Computed values

| Formula | Space group | Functional | Result | lab value |
|---|---|---|---|---|
| Fe2TiSi | Fm-3m | r2SCAN | electronic dielectric constant 25.5; ε_ion 23.7; refr. index 5.05; linear birefringence 0.000; normal-incidence reflectance below the band gap 0.448; electronic polarizability α_e 9.56 Å³ per formula unit | - |
| Sr3Fe2O5Cl2 | I4/mmm | r2SCAN+U and HSE06 | electronic dielectric constant 4.08; ε_ion 14.3; refr. index 2.02; linear birefringence 0.106; normal-incidence reflectance below the band gap 0.114; electronic polarizability α_e 22.6 Å³ per formula unit | - |
| ZnRuSbO6 | P42nm | HSE06 | electronic dielectric constant 6.11; refr. index 2.47; linear birefringence 0.202; normal-incidence reflectance below the band gap 0.180; electronic polarizability α_e 14.9 Å³ per formula unit | - |
| Fe1 O24 P6 V3 | R3 | HSE06 | electronic dielectric constant 4.35; refr. index 2.08; linear birefringence 0.067; normal-incidence reflectance below the band gap 0.124; electronic polarizability α_e 54.1 Å³ per formula unit | - |
| Bi3 O7 Sb1 | P-1 | r2SCAN | electronic dielectric constant 5.29; ε_ion 32.2; refr. index 2.30; linear birefringence 0.134; normal-incidence reflectance below the band gap 0.155; electronic polarizability α_e 23.2 Å³ per formula unit | - |
| NiInF₆ (nickel indium fluoride) | P-1 | r2SCAN+U and HSE06 | electronic dielectric constant 2.66; ε_ion 3.22; refr. index 1.63; linear birefringence 0.100; normal-incidence reflectance below the band gap 0.057; electronic polarizability α_e 8.39 Å³ per formula unit | - |
| B2 Ba1 O4 | R-3c | HSE06 | electronic dielectric constant 2.55; refr. index 1.60; linear birefringence 0.118; normal-incidence reflectance below the band gap 0.053; electronic polarizability α_e 8.09 Å³ per formula unit | refractive index = 1.6749 (α, at 532 nm, in the basal plane), size of the birefringence = 0.15 (α, single crystal, at 266 nm) |
| YAlTe3 | Ama2 | r2SCAN and r2SCAN+rVV10 | electronic dielectric constant 6.66; ε_ion 3.67; refr. index 2.58; linear birefringence 0.392; normal-incidence reflectance below the band gap 0.195; electronic polarizability α_e 28.2 Å³ per formula unit | - |
| Ba3 N6 P2 Sr1 | P-3m1 | HSE06 | electronic dielectric constant 4.19; refr. index 2.05; linear birefringence 0.231; normal-incidence reflectance below the band gap 0.118; electronic polarizability α_e 28.6 Å³ per formula unit | - |
| Mg₂InCr₃S₈ (magnesium indium chromium sulfide) | R-3m | r2SCAN and HSE06 | electronic dielectric constant 6.29; ε_ion 3.78; refr. index 2.51; linear birefringence 0.097; normal-incidence reflectance below the band gap 0.185; electronic polarizability α_e 42.1 Å³ per formula unit | - |
| PdTiF6 | R-3 | r2SCAN and HSE06 | electronic dielectric constant 2.75; ε_ion 4.50; refr. index 1.66; linear birefringence 0.040; normal-incidence reflectance below the band gap 0.061; electronic polarizability α_e 9.51 Å³ per formula unit | - |
| Eu2(C2O4)(HPO3)2·4H2O | P-1 | HSE06 | electronic dielectric constant 2.55; refr. index 1.60; linear birefringence 0.088; normal-incidence reflectance below the band gap 0.053; electronic polarizability α_e 26.4 Å³ per formula unit | - |